{"formula": "θ-Al2O3", "sg": "C2/m", "case": "Hf on Al's site next to N on O's site, in its lowest form at each charge", "xc": "DFT (r2SCAN)", "remark": "the supercell may bias an open shell's anisotropy; not checked against measurements", "dE_f/dε_∥ ((001) biaxial strain, tension positive, charge state -1, EF = E_VBM) [meV/%]": -338, "strain derivative of the defect formation energy under uniaxial tension along [100], charge state -1, Fermi level at the VBM [meV/%]": -105}
{"formula": "outward diffusion of O at the stepped Ir(211) surface", "case": "the most weakly bound atom of an adsorbed layer of 5.5 O atoms/nm² (4 per cell), with the others left on the surface, from its most stable site 2.15 to 4.3 Å deep to that up to 2.15 Å deep", "xc": "r2SCAN+rVV10 + harmonic transition-state theory on rescaled rev-vdW-DF2 geometries and vibrations", "remark": "not checked against measurements", "lg(k/s⁻¹) at 200 °C": -11.0, "lg(k/s⁻¹) at 300 °C": -6.7, "lg(k/s⁻¹) at 400 °C": -3.8}
{"formula": "bare rutile GeO2(110)", "case": "ordered monolayer of the alcohol C8H18O (R-OH → RO* + H*, R = octyl, H* on a surface anion), 3.74 molecules per nm², 2 per cell", "xc": "optB88-vdW on rev-vdW-DF2 geometries", "remark": "this kind of calculation missed its lab check; sensitive to the slab's thickness; such changes were mostly too negative; protons moved, so the layer isn't quite the equation's product", "ΔΦ (vacuum level shift, no band bending) [eV]": -2.32}
{"formula": "the reaction Rh(EtCp)(chd)* → Rh(chd)* + (EtCp)* on Rh(111) precovered with 7.6 CO per nm²", "case": "1.57 nm² cell, chd: 1,3-cyclohexadiene", "xc": "harmonic transition-state theory on r2SCAN+rVV10//rev-vdW-DF2", "remark": "the same calculation in rev-vdW-DF2 missed its lab check on clean surfaces' barriers; a lower path may have been missed; any barrier to entering the layer is left out; DFT didn't follow the whole path; the slab's lower magnetic state isn't used; may be too fast, as any rise to the separated fragments isn't counted", "log₁₀ of the reaction probability per gas-surface collision at 300 °C, without blocking by the layer": 0.0}